ZnCuNi₂ (I4/mmm) by r2SCAN -> Ni-3d N(E_F) per eV per Ni atom 0.76, Cu-3d N(E_F) per eV per Cu atom 0.17, Zn-3d N(E_F) per eV per Zn atom 0.013
Zn₂Nb₄C (Fd-3m) by r2SCAN -> Nb-4d N(E_F) per eV per Nb atom 0.73, Zn-3d N(E_F) per eV per Zn atom 0.028, C-2p N(E_F) per eV per C atom 0.12